Formula & Case & Functional & Remark & Result \\
\hline
clean amorphous HfO2 & reaction Mo(CO)6 → Mo(CO)5* + CO, supercell area of 1.19 nm² & r²SCAN+rVV10 & one patch of a glass that a learned potential made & Bader charge of the reacting O atom at the transition state -1.27 e; Bader charge of the reacting Mo atom at the transition state 1.50 e; Bader charge of the reacting C atom at the transition state 1.14 e \\
TiN(111), with a full layer of O in the places of the next N, and H on one O in three, carrying the product of O-H* + Mo(NMe2)4 → O-Mo(NMe2)3* + HNMe2 & H2 adsorbed, supercell area of 0.93 nm² & r²SCAN+rVV10 & not checked against measurements; the precursor's own reaction is doubtful & adsorption energy of the intact molecule, negative when bound -0.12 eV \\
W(110) (clean surface) & reaction Hf(OtBu)4 → Hf(OtBu)3* + OtBu* (Hf(OtBu)4 = tetrakis(tert-butoxo)hafnium) at a full inhibitor layer of butanethiol (bound by BuSH → C4H9S* + ½ H2; 6.1 per nm²), 1.48 nm² supercell, gas pressure 10 Pa & transition-state theory on optB88-vdW//r²SCAN+rVV10 & not checked against measurements; a surface atom is drawn up, over an unknown barrier; from a constrained structure, not a true saddle; the final products' energy is unknown; with estimated vibrations & log10(r_net / s⁻¹) per site at 150 °C, competing reactions neglected -116.2; log10(r_net / s⁻¹) per site at 250 °C, competing reactions neglected -95.4; log10(r_net / s⁻¹) per site at 350 °C, competing reactions neglected -81.2 \\